First-principles data

gas-phase dissociation Rh(NMe2)2 → Rh(NMe2) + NMe2; ωB97M-V//ωB97X-D3(BJ) (remark: not checked against measurements); energy required to break the bond at T = 0 K: 2.50 eV
dissociation of gaseous Hf(SiH3)4 into Hf(SiH3)3 and SiH3; r2SCAN-D4//ωB97X-D3(BJ) (remark: not checked against measurements); energy required to break the bond at T = 0 K: 2.48 eV
gas-phase dissociation SiCl3(StBu) → SiCl2(StBu) + Cl; r2SCAN-D4//ωB97X-D3(BJ) (remark: not checked against measurements); energy required to break the bond at T = 0 K: 4.47 eV
gas-phase dissociation Mo(iPrCp)2H → Mo(iPrCp)H + iPrCp; PBE0-D3(BJ)//ωB97X-D3(BJ) (remark: not checked against measurements; a ground state's spin is unsure); energy required to break the bond at T = 0 K: 4.92 eV
the gas-phase dissociation IrF2Cl2 → IrFCl2 + F; ωB97M-V//ωB97X-D3(BJ) (remark: not checked against measurements); energy required to break the bond at T = 0 K: 3.25 eV
the gas-phase dissociation B(CF3)Cl2 → BCl2 + CF3; CCSD(T)//ωB97X-D3(BJ) (remark: not checked against measurements); energy required to break the bond at T = 0 K: 4.31 eV
vapor-phase elimination of atomic F from SiHF3 to give SiHF2; CCSD(T)//ωB97X-D3(BJ) (remark: not checked against measurements); energy required to break the bond at T = 0 K: 7.06 eV
gas-phase dissociation GaH2(OEt) → GaH2 + OEt; PBE0-D3(BJ)//ωB97X-D3(BJ) (remark: not checked against measurements; a structure keeps a stray imaginary mode); energy required to break the bond at T = 0 K: 3.78 eV
the gas-phase dissociation InF(NH2)2 → InF(NH2) + NH2; CCSD(T)//ωB97X-D3(BJ) (remark: not checked against measurements); energy required to break the bond at T = 0 K: 3.02 eV
gas-phase CuH homolysis to Cu and H; ωB97M-V//ωB97X-D3(BJ) (remark: not checked against measurements); energy required to break the bond at T = 0 K: 2.76 eV
gas-phase dissociation GaEt2Cl → GaEt2 + Cl; PBE0-D3(BJ)//ωB97X-D3(BJ) (remark: not checked against measurements); energy required to break the bond at T = 0 K: 4.66 eV
gas-phase dissociation SbMe3 → SbMe2 + CH3; ωB97M-V//ωB97X-D3(BJ) (remark: not checked against measurements); energy required to break the bond at T = 0 K: 2.51 eV
Ni(N2) → Ni + N2 (gas phase); CCSD(T)//ωB97X-D3(BJ) (remark: not checked against measurements; some of this molecule's thresholds have a large triples correction); energy required to break the bond at T = 0 K: 0.93 eV
gas-phase dissociation BH(OEt) → BH + OEt; CCSD(T)//ωB97X-D3(BJ) (remark: not checked against measurements; a structure keeps a stray imaginary mode); energy required to break the bond at T = 0 K: 4.99 eV
gas-phase dissociation GeH2(NHMe2) → GeH2 + HNMe2; r2SCAN-D4//ωB97X-D3(BJ) (remark: not checked against measurements); energy required to break the bond at T = 0 K: 1.31 eV
gas-phase dissociation ZrCl(OMe) → Zr(OMe) + Cl; B2GP-PLYP-D3(BJ)//ωB97X-D3(BJ) (remark: not checked against measurements; a ground state's spin is unsure; spin-contaminated); energy required to break the bond at T = 0 K: 5.19 eV
vapor-phase elimination of atomic Br from WClBr3 to give WClBr2; ωB97M-V//ωB97X-D3(BJ) (remark: not checked against measurements); energy required to break the bond at T = 0 K: 3.13 eV
vapor-phase elimination of atomic F from C2F3I to give CFICF, parent molecule: trifluoroiodoethylene; CCSD(T)//ωB97X-D3(BJ) (remark: not checked against measurements); energy required to break the bond at T = 0 K: 5.35 eV
vapor-phase elimination of atomic H from SiH3F to give SiH2F; ωB97M-V//ωB97X-D3(BJ) (remark: not checked against measurements); energy required to break the bond at T = 0 K: 4.01 eV
Ru(C6H6) → Ru + C6H6 (gas phase); CCSD(T)//ωB97X-D3(BJ) (remark: not checked against measurements; some of this molecule's thresholds have a large triples correction; an atom's spin-orbit lowering may be too small); energy required to break the bond at T = 0 K: 2.05 eV
gas-phase dissociation SnH2(OMe) → SnH2 + OCH3; r2SCAN-D4//ωB97X-D3(BJ) (remark: not checked against measurements); energy required to break the bond at T = 0 K: 2.19 eV
gas-phase dissociation ZnMe(dmp) → ZnMe + dmp, dmp: 3-dimethylaminopropyl; B2GP-PLYP-D3(BJ)//ωB97X-D3(BJ) (remark: not checked against measurements); energy required to break the bond at T = 0 K: 3.31 eV
dissociation of gaseous HfO(OH) into HfO and OH; PBE0-D3(BJ)//ωB97X-D3(BJ) (remark: not checked against measurements); energy required to break the bond at T = 0 K: 4.79 eV
the gas-phase dissociation GeH3(iBu) → GeH3 + iBu; CCSD(T)//ωB97X-D3(BJ) (remark: not checked against measurements); energy required to break the bond at T = 0 K: 3.24 eV
vapor-phase elimination of atomic Cl from AlClBr2 to give AlBr2; ωB97M-V//ωB97X-D3(BJ) (remark: not checked against measurements); energy required to break the bond at T = 0 K: 4.94 eV
vapor-phase elimination of atomic Cl from CrCl2 to give CrCl; ωB97M-V//ωB97X-D3(BJ) (remark: not checked against measurements); energy required to break the bond at T = 0 K: 3.81 eV
the gas-phase dissociation BH(NH2)2 → B(NH2)2 + H; CCSD(T)//ωB97X-D3(BJ) (remark: not checked against measurements); energy required to break the bond at T = 0 K: 4.57 eV
gas-phase dissociation InH3(OMe2) → InH2(OMe2) + H; B2GP-PLYP-D3(BJ)//ωB97X-D3(BJ) (remark: not checked against measurements); energy required to break the bond at T = 0 K: 3.06 eV
gas-phase dissociation ZnCl(dmae) → ZnCl + dmae, dmae: 2-dimethylaminoethoxo; PBE0-D3(BJ)//ωB97X-D3(BJ) (remark: not checked against measurements); energy required to break the bond at T = 0 K: 3.97 eV
gas-phase dissociation CuCp(SMe2) → CuCp + Me2S; PBE0-D3(BJ)//ωB97X-D3(BJ) (remark: not checked against measurements); energy required to break the bond at T = 0 K: 1.68 eV
gas-phase dissociation GeCl3(SMe) → GeCl2(SMe) + Cl; B2GP-PLYP-D3(BJ)//ωB97X-D3(BJ) (remark: not checked against measurements); energy required to break the bond at T = 0 K: 3.77 eV
Sn(O2CH) → Sn + O2CH (gas phase); B2GP-PLYP-D3(BJ)//ωB97X-D3(BJ) (remark: not checked against measurements; an atom's spin-orbit lowering may be too small); energy required to break the bond at T = 0 K: 4.27 eV